an O vacancy in a stack of amorphous SiO2 between Mo(110) electrodes with 1.8 more O per nm², 1.7 Å from the electrode's outer plane at interface 1, at a site bonded to 2 Mo + 1 Si, 8.9×10¹³ per cm²
functional: r2SCAN
remark: one site in one model; only metastable here
Bader charge transfer from defect to electrode, in electrons gained by the electrode: 0.36
minimum Mo–Mo separation across the vacancy: 2.64 angstrom

isolated system of one neutral fluorine atom and one neutral yttrium atom, lowest-energy electronic solution found, vs. two non-interacting atoms
functional: scalar-relativistic PBE0
remark: not checked against measurements
interaction energy ΔE_int at 1.6 Å: -4.781 eV

SiC (space group P6₃mc), 4H, uniaxial compressive stress along [101̄0]
functional: r2SCAN
compressive true stress σ_true at 0.8% compressive strain: 4.06 GPa
compressive true stress σ_true at 2% compressive strain: 10.3 GPa
compressive true stress σ_true at 4% compressive strain: 20.9 GPa
compressive true stress σ_true at 6% compressive strain: 31.8 GPa
compressive true stress σ_true at 8% compressive strain: 42.6 GPa
compressive true stress σ_true at 10% compressive strain: 53.4 GPa

Cl adatom overlayer on Al/Ir-terminated IrAl(110), 1.02 nm² of surface per periodic cell
functional: rev-vdW-DF2
remark: not checked against measurements; the surface itself rearranges
E_f per adsorbate at 9.8 nm⁻² (average, referenced to Cl₂(g)): -1.68 eV

PdBaAs (space group P6̄m2), geometry optimized at the r²SCAN level
functional: r2SCAN
remark: without dispersion, so weakly bound layers or chains may lie too far apart
Fermi velocity averaged over the Fermi surface: 6.88 ×10⁵ m/s

monoclinic ZrO₂ (space group P2₁/c), hydrogen at an interstitial site next to hydrogen at an interstitial site, charge +1, spin 1/2, about C1 symmetry, nucleus: O with 4 Zr at 2.15 to 2.27 Å, 3.87 Å from the atom with the most spin
functional: PBEsol on HSE06 geometries
remark: this charge is never the stable one
¹⁷O hyperfine coupling (Axx + Ayy + Azz)/3: 0.17 MHz
axial component of the ¹⁷O hyperfine tensor, (A∥ − A_iso)/2: -2.58 MHz
quadrupolar coupling constant χ of oxygen-17: -0.55 MHz
atomic spin population (Voronoi partitioning): 0.027 electrons

dried a-SiO₂ slab with a free OH coverage of 1.4 nm⁻² and strained Si exposed at the surface, surface O atom (bonded to Si, and to Si of the adsorbate; 0.9 Å below the adsorbate-free surface's top heavy atom) beside reacted SiH3(NiPr2) (split into C6H16NSi (on O) and H (on Si)), adsorbed at an areal density of 0.69/nm²
functional: r2SCAN+rVV10
remark: one small patch, and a learned potential made the glass; the surface is metastable, as it has a lower form; other products may be lower
bond distance R(O–Si): 1.61 angstrom
interatomic distance of the O-Si bond (substrate to adsorbate): 1.64 angstrom

TaN (space group P-62m), interstitial O, under 1 bar each of H2O and H2, if no compound forms
functional: r2SCAN
remark: not checked against measurements
log₁₀ ceq (dissolved O atoms per host atom, T = 100 °C): -2.4
log₁₀ ceq (dissolved O atoms per host atom, T = 400 °C): -2.6
log₁₀ ceq (dissolved O atoms per host atom, T = 800 °C): -2.5

first intermediate in the aqueous cleavage of the Si-O bond of Si(OH)2F-OSi(OH)3 (a cluster model of SiO2) by H2O2 (keeping its O-O bond), 3 further explicit waters, etchant at 1 mol/L, associative path; at this point: adduct
functional: ωB97M-V/SMD//B3LYP-D4
Wiberg bond order between the central Si and the leaving O: 0.65
IAO atomic charge at the Si centre: 1.91 e
leaving-oxygen IAO charge: -1.02 e

In₂O₃ (amorphous), In atom (neighbours O at 2.05, 2.13, 2.19 and 2.20 Å; H at 1.88 Å; nearest metal In at 3.32 Å; 1.88 Å from the defect) at an O vacancy holding one H (charge +1; as H on metal; the missing O was bonded to 3 In; nearest metals In at 2.2 Å, In at 2.2 Å, In at 2.3 Å, In at 3.8 Å and In at 3.8 Å)
functional: r2SCAN ΔSCF
remark: not checked against measurements; a learned potential made the glass; without the cell's charged background, about 0.2 eV higher per unit of positive charge
ΔBE(In 3d) relative to the In mean in the defect-free film: 0.32 eV

gas-phase ion-pair formation e⁻ + SnMe3(CF3) → SnMe3⁺ + CF3⁻ + e⁻
functional: r2SCAN-D4//ωB97X-D3(BJ)
remark: not checked against measurements
0 K thermochemical limit for the reaction: 7.68 eV

β-Si₃N₄, boron-on-silicon substitution next to hydrogen at an interstitial site, net spin moment: 0 μB for charge 0, 1 μB for charge -1, metastable defect configuration for charge -1
functional: HSE06
remark: it has rearranged away from the named sites; one charge is never the lowest (negative U); from an extrapolated curve; such values missed their lab check
relaxation energy in charge state -1, from the equilibrium geometry of charge state 0: 1.12 eV